Calculations on a Ti atom (bonded to 4 O, and to Si of the surface) of intact adsorbed Ti(OiPr)4 on NiSi(010) (clean surface, Pnma indexing, b = shortest axis) (coverage 0.44 × 10¹⁴ cm⁻²) with r2SCAN ΔSCF on r2SCAN+rVV10 geometries (remark: its lab check passed, but had no case like this; the thin slab distorts; the surface is metastable, as it has a lower form; partly dissociated, with a bond stretched by over 18%; its calibration, in a metal, may not carry over; less sure for a transition metal in a compound) yield an EB(Ti 2p3/2) (EF = 0, calibrated to one experimental line) of 455.76 eV.
With LAK ΔSCF on r2SCAN geometries, we obtain for a Ti atom (bonded to 1 O at 1.97 Å and 5 N at 2.05 to 2.21 Å; bonded to the added O; in the electrode's outer plane) at interstitial O (1.9 Å into the amorphous Al2O3 from the electrode's outer plane) in a stack of amorphous Al2O3 between TiN(001) electrodes (remark: atoms' shifts narrowly missed their lab check; one small model of the interface; the stack has a lower, rebuilt form; includes a wider rearrangement of the stack) a Ti 2p3/2 core-electron binding energy (CEBE) from the Fermi level, with one-line calibration to experiment of 455.28 eV and a ΔEB(Ti 2p) relative to the electrode-interior average without the defect of 0.23 eV.
Calculations on a surface Ti atom (bonded to 6 O; 1.4 Å below the adsorbate-free surface's top heavy atom) beside reacted XeF2 (split into Xe (with no bond to the surface) and 2 × F (on Ti)) on surface-hydroxylated anatase TiO2(001) (4.7 OH_t/nm²) (coverage 0.78 × 10¹⁴ cm⁻²) with r2SCAN ΔSCF on r2SCAN+rVV10 geometries (remark: its lab check passed, but had no case like this; the real surface's full reconstruction is left out; its calibration, in a metal, may not carry over; other products may be lower; less sure for a transition metal in a compound) yield a Ti 2p3/2 core-level binding energy (CLBE, from the surface's pre-adsorption vacuum level, aligned to one measured peak) of 463.24 eV.
With RPBE ΔSCF on r2SCAN+rVV10 geometries, we obtain for a surface Ti atom (bonded to H and 5 N; level with the adsorbate-free surface's top heavy atom) beside reacted BuPO3H2 (split into C4H10O3P (on Ti) and H (on Ti)) on clean (100)-oriented TiN surface (coverage 0.56 × 10¹⁴ cm⁻²) (remark: its lab check passed, but had no case like this; its calibration, in a metal, may not carry over; other products may be lower) an EB(Ti 2p3/2) (EF = 0, calibrated to one experimental line) of 454.91 eV.